{"formula": "ScGaAl2N4", "sg": "Pm", "xc": "r2SCAN meta-GGA", "lattice parameter a [Å]": 5.106, "lattice parameter b [Å]": 3.221, "c-axis length [Å]": 5.630, "density [g/cc]": 4.029, "average nearest-neighbor distance [Å]": 1.913, "β (conventional cell) [degrees]": 90.48}
{"formula": "TiNb5", "sg": "C2/m", "case": "Zr substituting for Ti, 1 in 4", "xc": "r2SCAN+SOC", "DOS within ~0.4 eV of E_F [states/eV per atom]": 1.397}
{"formula": "Ga4Al3As7", "sg": "P1, no. 1", "case": "point defect As_i⁰, 42-atom host supercell, chemical potentials taken from the elemental phases", "xc": "DFT-LDA", "remark": "doubtful: it includes the strain energy of another functional's geometry", "formation enthalpy [eV]": 3.0}
{"formula": "LaPd9In2", "sg": "P4/mmm", "case": "neutral La-on-In antisite, 24-atom cell", "xc": "HSE06 hybrid DFT", "DOS within ~0.4 eV of E_F [states/eV per atom]": 0.244}
{"formula": "TiPtPd", "sg": "Pnma, no. 62", "case": "point defect V_Pd⁰, 24-atom host supercell, chemical potentials taken from the elemental phases", "xc": "HSE06 hybrid DFT", "remark": "doubtful: it includes the strain energy of another functional's geometry", "formation enthalpy [eV]": 2.0}
{"formula": "PbSn4S5", "sg": "I4, no. 79", "case": "(1 0 0) facet, 4.6 Å thick layer", "xc": "HSE06 hybrid DFT", "remark": "doubtful: the cells may differ in a second way, such as a distortion that only some of them made, so their differences needn't come from the stated change", "calculated energy gap [eV]": 1.1}
{"formula": "RaS2", "sg": "C2/c, no. 15", "case": "(0 1 0) facet, 9.6 Å thick layer", "xc": "HSE12s", "electron affinity [eV]": 2.1}
{"formula": "NbMo2Se6", "sg": "Cm, no. 8", "xc": "r2SCAN+D3(BJ)", "average layer spacing d_avg [Å]": 6.344}